Calculated properties

1. AlGeSiO6 in P2, +1.6% biaxial strain in the (001) plane, other dimensions held: LDA mean distance to the nearest neighbour 1.672 Å, shortest distance from Ge to its first shell of neighbours 1.733 Å, longest distance from Ge to its first shell of neighbours 1.757 Å
2. GeHfO4 in Pmmn, #59: B3LYP theoretical band gap 2.97 eV